First-principles data

r²SCAN+rVV10 gives orthorhombic rubidium gold bismuth antimonide (Rb4Au2BiSb) (space group Amm2, no. 38) an elastic shear modulus of 6.5 GPa, a modulus of elasticity of 17.4 GPa, a ν of 0.34, a ρ_calc of 5.93 g/cm^3, a bulk modulus of 16.6 GPa and a universal anisotropy index A^U of 3.5.
r²SCAN+U predicts that monoclinic lithium iron oxide (Li3FeO4) (space group P2/c, no. 13) has an elastic shear modulus of 76.6 GPa, a modulus of elasticity of 184 GPa, a ν of 0.20, a ρ_calc of 3.57 g/cm^3, a bulk modulus of 102 GPa and a universal anisotropy index A^U of 0.43.
r²SCAN predicts that orthorhombic Mn-Ru compound Mn5Ru (space group Cmmm, no. 65) has an elastic shear modulus of 50.3 GPa, a modulus of elasticity of 130 GPa, a ν of 0.29, a ρ_calc of 7.34 g/cm^3, a bulk modulus of 105 GPa and a universal anisotropy index A^U of 7.9.
r²SCAN+rVV10 gives monoclinic Sr-Ag-Bi compound Sr5Ag2Bi5 (space group C2/m, no. 12) an elastic shear modulus of 20.1 GPa, a modulus of elasticity of 51.3 GPa, a ν of 0.27, a ρ_calc of 7.16 g/cm^3, a bulk modulus of 36.3 GPa and a universal anisotropy index A^U of 0.76.
r²SCAN+rVV10 predicts that rhombohedral ordered CdTe0.5S0.5 (space group R3m, no. 160) has an elastic shear modulus of 14.4 GPa, a modulus of elasticity of 39.5 GPa, a ν of 0.37, a ρ_calc of 5.40 g/cm^3, a bulk modulus of 50.0 GPa and a universal anisotropy index A^U of 1.4.
r²SCAN predicts that Cu3NiS4 (space group I-42m) has an elastic shear modulus of 19.9 GPa, a modulus of elasticity of 55.6 GPa, a ν of 0.40, a ρ_calc of 4.59 g/cm^3, a bulk modulus of 88.5 GPa and a universal anisotropy index A^U of 0.88.
r²SCAN+U predicts that monoclinic barium vanadium fluoride (Ba2VF6) (space group P21/c, no. 14) has an elastic shear modulus of 17.8 GPa, a modulus of elasticity of 46.4 GPa, a ν of 0.30, a ρ_calc of 4.74 g/cm^3, a bulk modulus of 34.1 GPa and a universal anisotropy index A^U of 1.4.
r²SCAN predicts that tetragonal NbGeSb (space group P4/nmm, no. 129) has an elastic shear modulus of 92.0 GPa, a modulus of elasticity of 224 GPa, a ν of 0.22, a ρ_calc of 8.31 g/cm^3, a bulk modulus of 132 GPa and a universal anisotropy index A^U of 0.10.
r²SCAN+U predicts that tetragonal manganese platinum hafnium oxide (MnPtHfO6) (space group P42nm, no. 102) has an elastic shear modulus of 93.9 GPa, a modulus of elasticity of 249 GPa, a ν of 0.32, a ρ_calc of 8.86 g/cm^3, a bulk modulus of 235 GPa and a universal anisotropy index A^U of 2.8.
r²SCAN predicts that tetragonal calcium rhodium palladium boride (CaRh2PdB) (space group P4/mmm, no. 123) has an elastic shear modulus of 68.3 GPa, a modulus of elasticity of 179 GPa, a ν of 0.31, a ρ_calc of 8.14 g/cm^3, a bulk modulus of 157 GPa and a universal anisotropy index A^U of 0.70.
r²SCAN+U predicts that orthorhombic Ba4Y2Cu5FeO14 (space group Cmmm, no. 65) has an elastic shear modulus of 64.8 GPa, a modulus of elasticity of 166 GPa, a ν of 0.28, a ρ_calc of 6.35 g/cm^3, a bulk modulus of 117 GPa and a universal anisotropy index A^U of 0.55.
r²SCAN predicts that tetragonal lithium silver fluoride (LiAgF5) (space group I-4, no. 82) has an elastic shear modulus of 15.6 GPa, a modulus of elasticity of 40.4 GPa, a ν of 0.30, a ρ_calc of 3.92 g/cm^3, a bulk modulus of 27.9 GPa and a universal anisotropy index A^U of 4.1.
r²SCAN gives orthorhombic Nb-Mo-Pt compound NbMoPt6 (space group Pmm2, no. 25) an elastic shear modulus of 101 GPa, a modulus of elasticity of 270 GPa, a ν of 0.34, a ρ_calc of 18.3 g/cm^3, a bulk modulus of 280 GPa and a universal anisotropy index A^U of 0.54.
r²SCAN predicts that orthorhombic niobium manganese phosphide (NbMnP) (space group Pnma, no. 62) has an elastic shear modulus of 119 GPa, a modulus of elasticity of 293 GPa, a ν of 0.23, a ρ_calc of 7.34 g/cm^3, a bulk modulus of 181 GPa and a universal anisotropy index A^U of 0.30.
r²SCAN predicts that tetragonal Sr2AlO3F (space group P4/nmm, no. 129) has an elastic shear modulus of 66.5 GPa, a modulus of elasticity of 168 GPa, a ν of 0.26, a ρ_calc of 4.88 g/cm^3, a bulk modulus of 117 GPa and a universal anisotropy index A^U of 0.60.
r²SCAN predicts that hexagonal titanium aluminum oxide (Ti2AlO) (space group P63/mmc, no. 194) has an elastic shear modulus of 108 GPa, a modulus of elasticity of 268 GPa, a ν of 0.23, a ρ_calc of 4.50 g/cm^3, a bulk modulus of 168 GPa and a universal anisotropy index A^U of 0.07.